First-principles data

Within r2SCAN meta-GGA, Y$_{3}$Ru$_{3}$InGa$_{8}$ (Pm$\bar{3}$m, #221) (remark: metallic, and in good metals electrons carry most of the heat) is found to have a Pugh ratio (K/G) of 1.83, a speed of sound (longitudinal) of 5.17 km/s, a sound velocity v$_{T}$ (shear mode) of 2.91 km/s, a mean sound velocity v$_{m}$ of 3.23 km/s, a θ$_{Debye}$ of 370 K and a minimal lattice thermal conductivity (k$_{min}$) of 0.90 W/(m·K).
TaSeS (R3m, #160) was studied in r2SCAN+rVV10 (remark: metallic, and in good metals electrons carry most of the heat), where its Pugh ratio (K/G) equals 1.69, its speed of sound (longitudinal) equals 3.41 km/s, its sound velocity v$_{T}$ (shear mode) equals 1.97 km/s, its mean sound velocity v$_{m}$ equals 2.18 km/s, its θ$_{Debye}$ equals 235 K and its minimal lattice thermal conductivity (k$_{min}$) equals 0.54 W/(m·K).
CaRhTeO$_{6}$ (P$\bar{3}$1c, #163) was studied in r2SCAN meta-GGA, where its Pugh ratio (K/G) equals 2.03, its speed of sound (longitudinal) equals 5.97 km/s, its sound velocity v$_{T}$ (shear mode) equals 3.25 km/s, its mean sound velocity v$_{m}$ equals 3.63 km/s, its θ$_{Debye}$ equals 460 K and its minimal lattice thermal conductivity (k$_{min}$) equals 1.3 W/(m·K).
YRhIn$_{2}$ (Cmcm, #63) was studied in r2SCAN meta-GGA (remark: metallic, and in good metals electrons carry most of the heat), where its Pugh ratio (K/G) equals 3.09, its speed of sound (longitudinal) equals 4.13 km/s, its sound velocity v$_{T}$ (shear mode) equals 1.97 km/s, its mean sound velocity v$_{m}$ equals 2.21 km/s, its θ$_{Debye}$ equals 236 K and its minimal lattice thermal conductivity (k$_{min}$) equals 0.58 W/(m·K).
Within r2SCAN meta-GGA, Hf$_{3}$ZrRu$_{2}$ (P4/mmm, #123) (remark: metallic, and in good metals electrons carry most of the heat) is found to have a Pugh ratio (K/G) of 1.82, a speed of sound (longitudinal) of 4.59 km/s, a sound velocity v$_{T}$ (shear mode) of 2.59 km/s, a mean sound velocity v$_{m}$ of 2.88 km/s, a θ$_{Debye}$ of 323 K and a minimal lattice thermal conductivity (k$_{min}$) of 0.77 W/(m·K).
Within r2SCAN+rVV10, C$_{6}$H$_{4}$BO$_{2}$Cl (C2/c, #15) is found to have a Pugh ratio (K/G) of 2.56, a speed of sound (longitudinal) of 3.24 km/s, a sound velocity v$_{T}$ (shear mode) of 1.64 km/s, a mean sound velocity v$_{m}$ of 1.84 km/s, a θ$_{Debye}$ of 247 K and a minimal lattice thermal conductivity (k$_{min}$) of 0.74 W/(m·K).
Within r2SCAN meta-GGA, Fe$_{5}$Pd (Cmmm, #65) (remark: metallic, and in good metals electrons carry most of the heat) is found to have a Pugh ratio (K/G) of 3.05, a speed of sound (longitudinal) of 5.45 km/s, a sound velocity v$_{T}$ (shear mode) of 2.60 km/s, a mean sound velocity v$_{m}$ of 2.93 km/s, a θ$_{Debye}$ of 375 K and a minimal lattice thermal conductivity (k$_{min}$) of 1.1 W/(m·K).
Within r2SCAN meta-GGA, LiHoO$_{2}$ (P2$_{1}$/c, #14) is found to have a Pugh ratio (K/G) of 2.23, a speed of sound (longitudinal) of 5.31 km/s, a sound velocity v$_{T}$ (shear mode) of 2.81 km/s, a mean sound velocity v$_{m}$ of 3.14 km/s, a θ$_{Debye}$ of 401 K and a minimal lattice thermal conductivity (k$_{min}$) of 1.1 W/(m·K).
Mg$_{5}$ZrAu$_{4}$ (P4/mmm, #123) was studied in r2SCAN meta-GGA (remark: metallic, and in good metals electrons carry most of the heat), where its Pugh ratio (K/G) equals 2.30, its speed of sound (longitudinal) equals 3.87 km/s, its sound velocity v$_{T}$ (shear mode) equals 2.03 km/s, its mean sound velocity v$_{m}$ equals 2.27 km/s, its θ$_{Debye}$ equals 256 K and its minimal lattice thermal conductivity (k$_{min}$) equals 0.63 W/(m·K).
Within r2SCAN+U, Ca$_{4}$MgNi$_{3}$Si$_{8}$O$_{24}$ (C2, #5) is found to have a Pugh ratio (K/G) of 1.73, a speed of sound (longitudinal) of 7.68 km/s, a sound velocity v$_{T}$ (shear mode) of 4.38 km/s, a mean sound velocity v$_{m}$ of 4.87 km/s, a θ$_{Debye}$ of 653 K and a minimal lattice thermal conductivity (k$_{min}$) of 1.9 W/(m·K).
Within r2SCAN meta-GGA, Rb$_{2}$CdO$_{2}$ (Pbcn, #60) is found to have a Pugh ratio (K/G) of 3.04, a speed of sound (longitudinal) of 3.54 km/s, a sound velocity v$_{T}$ (shear mode) of 1.70 km/s, a mean sound velocity v$_{m}$ of 1.91 km/s, a θ$_{Debye}$ of 205 K and a minimal lattice thermal conductivity (k$_{min}$) of 0.50 W/(m·K).
TmAu (Cmcm, #63) was studied in r2SCAN meta-GGA (remark: metallic, and in good metals electrons carry most of the heat), where its Pugh ratio (K/G) equals 5.93, its speed of sound (longitudinal) equals 2.98 km/s, its sound velocity v$_{T}$ (shear mode) equals 1.10 km/s, its mean sound velocity v$_{m}$ equals 1.25 km/s, its θ$_{Debye}$ equals 132 K and its minimal lattice thermal conductivity (k$_{min}$) equals 0.36 W/(m·K).